Computed values

Within PET-OMat-S+D3(BJ) (machine-learned potential), rhombohedral Ca2PI (R-3m, #166) is found to have a formation energy of -1.6 eV/atom.